Computed values

According to r²SCAN+rVV10, the etch step (*O)2SiF2 + CHF3(g) → (*O)SiF3 + *OCHF2 (CHF3 breaking the Si-O back bond; once the site has reacted with 1 HF) on low-cristobalite SiO2(101) carrying 4.9 single silanol (≡Si–OH) sites per nm² (cell area 1.63 nm²) has a vacuum-aligned HOMO level of the starting slab of -8.20 eV, a LUMO level of the slab before the etch step (E_vac = 0) of -1.59 eV and a Δμ⊥ per cell (initial surface → TS, outward positive) of 0.30 e Å.
According to r²SCAN+rVV10, the reaction SiH3CH3(g) + H* → SiH2CH3* + H2(g) (exchange with a surface group; the two bonds swap partners) at a surface Si atom on H-terminated Si(001)-(2×1) (cell area 2.36 nm²) (remark: its k-points omit Γ, so the gap may be too wide) has a vacuum-referenced highest occupied level of the unreacted slab of -5.38 eV, a vacuum-aligned lowest empty level of the slab before the surface reaction of -3.40 eV and a highest occupied level of the slab relative to the vacuum level after the reaction and removal of any gaseous product of -5.31 eV.